Simulation summary

dissociative (e,2e) reaction of gas-phase MoCl₃Br₂ leading to neutral MoCl₃Br and the Br⁺ ion by ωB97M-V//ωB97X-D3(BJ) (remark: not checked against measurements) => 0 K thermochemical threshold energy 12.70 eV